{"formula": "Cu₂ICl", "sg": "I4̄2d, tetragonal", "case": "ion: Cu, by: vacancy, directions: 3", "xc": "r2SCAN+rVV10 (on a learned potential's structures, which DFT didn't relax again where its forces were small, with any size correction from that potential's own relaxations)", "3D Cu vacancy migration barrier [eV]": 0.13}
{"formula": "CaPb₂TeO₆", "sg": "P2₁/c, monoclinic", "xc": "r2SCAN", "net spin moment [μB per atom]": 0.0}